Computed values

According to PBE0-D3(BJ)//ωB97X-D3(BJ), the gas-phase protolysis ZrF3I + HI → ZrF2I2 + HF (remark: the same calculation in ωB97M-V missed its lab check on transition metals' reaction enthalpies) has a reaction enthalpy at 298 K of 30.6 kJ/mol. At the CCSD(T)//ωB97X-D3(BJ) level, the gas-phase protolysis TaClI4 + HCl → TaCl2I3 + HI (remark: the same calculation in ωB97M-V missed its lab check on transition metals' reaction enthalpies) shows a reaction enthalpy at 298 K of -11.0 kJ/mol. At the r²SCAN-D4//ωB97X-D3(BJ) level, the gas-phase ligand-exchange reaction B(CH2CH3)(CH3)2 + Zn(C2H5)2 → B(CH2CH3)2(CH3) + Zn(C2H5)(CH3) (remark: not checked against measurements) shows a reaction enthalpy at 298 K of -11.2 kJ/mol. At the CCSD(T)//ωB97X-D3(BJ) level, the Si(CH3)3 + NH3 abstraction channel of the gas-phase SiH(CH3)3 + NH2 reaction shows a reaction enthalpy at 298 K of -51.2 kJ/mol. At the PW6B95-D3(BJ)//ωB97X-D3(BJ) level, the gas-phase addition W((CH3)3CN)2(N(CH3)2)2 + H2O → W((CH3)3CNH)((CH3)3CN)(N(CH3)2)2(OH) (remark: not checked against measurements) shows a reaction enthalpy at 298 K of -44.8 kJ/mol. According to PW6B95-D3(BJ)//ωB97X-D3(BJ), the vapor-phase oxidative addition (OA) step Ru(PF3)4 + H2 → RuH2(PF3)4 (remark: the same calculation in ωB97M-V missed its lab check on transition metals' reaction enthalpies) has a reaction enthalpy at 298 K of -145.2 kJ/mol. At the PBE0-D3(BJ)//ωB97X-D3(BJ) level, the abstraction reaction Hf(CH3O)4 + Cl → Hf(CH3O)3(HCHO) + HCl in the gas phase (remark: the same calculation in ωB97M-V missed its lab check on transition metals' reaction enthalpies) shows a reaction enthalpy at 298 K of -44.9 kJ/mol. At the CCSD(T)//ωB97X-D3(BJ) level, the homogeneous gas-phase protolytic reaction between SiH2Cl2 and H2 producing SiH3Cl and HCl shows a reaction enthalpy at 298 K of 80.0 kJ/mol. At the PW6B95-D3(BJ)//ωB97X-D3(BJ) level, the gas-phase insertion pathway from SiBr4 + GeH2 to GeH2BrSiBr3 shows a reaction enthalpy at 298 K of -174.5 kJ/mol. According to PW6B95-D3(BJ)//ωB97X-D3(BJ), the gas-phase ligand exchange Si(CH3)(OCH3)3 + Al(CH3)3 → Si(CH3)2(OCH3)2 + Al(CH3O)(CH3)2 (remark: not checked against measurements) has a reaction enthalpy at 298 K of -30.2 kJ/mol. According to ωB97M-V//ωB97X-D3(BJ), the gas-phase ligand-exchange reaction WH2Cl3 + AlH3 → WH3Cl2 + AlH2Cl (remark: not checked against measurements; a structure keeps a stray imaginary mode; strong spin-orbit coupling is left out) has a reaction enthalpy at 298 K of -61.4 kJ/mol, a Gibbs energy of reaction at 100 °C and 1 bar of -63.5 kJ/mol, a Gibbs energy of reaction at 200 °C and 1 bar of -64.6 kJ/mol, a Gibbs energy of reaction at 300 °C and 1 bar of -65.8 kJ/mol and a Gibbs energy of reaction at 400 °C and 1 bar of -67.1 kJ/mol. At the ωB97M(2)//PBE0-D3(BJ) level, the gas-phase reaction HfI3 → HfI2 + I (remark: not checked against measurements) shows a reaction enthalpy at 298 K of 356.4 kJ/mol. According to PW6B95-D3(BJ)//ωB97X-D3(BJ), the gas-phase oxidative addition MoHCp(CO)2 + CH3OH → MoH2(CH3O)Cp(CO)2 (remark: the same calculation in ωB97M-V missed its lab check on transition metals' reaction enthalpies; a species has a lower, rearranged form) has a reaction enthalpy at 298 K of -39.9 kJ/mol. According to r²SCAN+rVV10//PBE0-D3(BJ), the gas-phase reaction CH2CCHNCH2 → CH2NCHCCH + H (remark: not checked against measurements) has a reaction enthalpy at 298 K of 334.2 kJ/mol. At the ωB97M-V//ωB97X-D3(BJ) level, the homogeneous gas-phase protolytic reaction between Ni(CH3O)Cl and CH3OH producing Ni(CH3O)2 and HCl (remark: this method missed its lab check on transition metals' reaction enthalpies) shows a reaction enthalpy at 298 K of 73.0 kJ/mol, a Gibbs energy of reaction at 100 °C and 1 bar of 82.0 kJ/mol, a Gibbs energy of reaction at 200 °C and 1 bar of 85.1 kJ/mol, a Gibbs energy of reaction at 300 °C and 1 bar of 88.3 kJ/mol and a Gibbs energy of reaction at 400 °C and 1 bar of 91.4 kJ/mol. At the r²SCAN-D4//ωB97X-D3(BJ) level, the gas-phase abstraction Cu(P(CH3)3)Cp + CH3 → Cu(P(CH2)(CH3)2)Cp + CH4 (remark: the same calculation in ωB97M-V missed its lab check on transition metals' reaction enthalpies) shows a reaction enthalpy at 298 K of -24.3 kJ/mol. According to ωB97M-V//ωB97X-D3(BJ), the gas-phase abstraction TiF4 + GeH3 → TiF3 + GeH3F (remark: this method missed its lab check on transition metals' reaction enthalpies) has a reaction enthalpy at 298 K of 7.0 kJ/mol, a Gibbs energy of reaction at 100 °C and 1 bar of 0.8 kJ/mol, a Gibbs energy of reaction at 200 °C and 1 bar of -0.6 kJ/mol, a Gibbs energy of reaction at 300 °C and 1 bar of -1.8 kJ/mol and a Gibbs energy of reaction at 400 °C and 1 bar of -3.0 kJ/mol. According to ωB97M-V//ωB97X-D3(BJ), the homogeneous gas-phase protolytic reaction between GeCl4 and HN(CH3)2 producing GeCl3N(CH3)2 and HCl has a reaction enthalpy at 298 K of 28.1 kJ/mol, a Gibbs energy of reaction at 100 °C and 1 bar of 31.2 kJ/mol, a Gibbs energy of reaction at 200 °C and 1 bar of 32.4 kJ/mol, a Gibbs energy of reaction at 300 °C and 1 bar of 33.4 kJ/mol and a Gibbs energy of reaction at 400 °C and 1 bar of 34.4 kJ/mol. According to CCSD(T)//ωB97X-D3(BJ), the homogeneous gas-phase protolytic reaction between Rh(CH2CHCH2)(CO)2 and CH3CH2OH producing Rh(CH3CH2O)(CO)2 and CH3CHCH2 (remark: the same calculation in ωB97M-V missed its lab check on transition metals' reaction enthalpies) has a reaction enthalpy at 298 K of 81.4 kJ/mol. According to PW6B95-D3(BJ)//ωB97X-D3(BJ), the gas-phase oxidative addition Ru(chd)(CO)2 + H2S → RuH(chd)(SH)(CO)2 (chd: 1,3-cyclohexadiene) (remark: the same calculation in ωB97M-V missed its lab check on transition metals' reaction enthalpies; a species has a lower, rearranged form; the path may end in a higher isomer of the product) has a reaction enthalpy at 298 K of -67.6 kJ/mol. According to r²SCAN-D4//ωB97X-D3(BJ), the gas-phase protolysis Pt(CH3O)(CH3)(cod) + CH3OH → Pt(CH3O)2(cod) + CH4 (cod: 1,5-cyclooctadiene) (remark: the same calculation in ωB97M-V missed its lab check on transition metals' reaction enthalpies) has a reaction enthalpy at 298 K of -24.8 kJ/mol. At the CCSD(T)//ωB97X-D3(BJ) level, the homogeneous gas-phase protolytic reaction between Ti(NH2)I3 and NH3 producing Ti(NH2)2I2 and HI (remark: the same calculation in ωB97M-V missed its lab check on transition metals' reaction enthalpies) shows a reaction enthalpy at 298 K of 60.8 kJ/mol. According to r²SCAN-D4//ωB97X-D3(BJ), the gas-phase ligand-exchange reaction CoCl2 + SiH(CH3)3 → CoHCl + SiCl(CH3)3 (remark: not checked against measurements) has a reaction enthalpy at 298 K of 51.2 kJ/mol. According to PBE0-D3(BJ)//ωB97X-D3(BJ), the gas-phase abstraction Ru(η4-C4H6)(η6-C6H5Et) + Br → Ru(cyclo[C(CH2CH2)CHCHCHCHCH])(CH2CHCHCH2) + HBr (PhEt: ethylbenzene) (remark: the same calculation in ωB97M-V missed its lab check on transition metals' reaction enthalpies) has a reaction enthalpy at 298 K of 50.5 kJ/mol.